Task: estimate the r2SCAN+rVV10 shifted to the HSE06 gap result for Na2CdTeS in P3m1.
Answer: refractive index at 589 nm (across c) 2.61 and refractive index at 589 nm (along c) 2.49

Task: estimate the r2SCAN shifted to the HSE06 gap result for Ce2AcCuN4 in Cmcm.
Answer: refractive index at 589 nm (along a) 3.69, refractive index at 589 nm (along b) 3.87 and refractive index at 589 nm (along c) 4.02

Task: estimate the r²SCAN result for Mg3PtAl3Sn2 in P-62m.
Answer: electrons per atom (filled shells, Pt 5d) 9.1, band centre from the Fermi level (filled shells, Pt 5d) -4.48 eV, electrons per atom (filled shells, Al 3p) 2.4, band centre from the Fermi level (filled shells, Al 3p) -3.98 eV, electrons per atom (filled shells, Sn 5s) 1.5 and band centre from the Fermi level (filled shells, Sn 5s) -7.77 eV

Task: estimate the r2SCAN+U result for Fr2K4Fe2O5 in C2/m.
Answer: sizes of spin moments (with spin-orbit coupling, Fe) 3.20 μB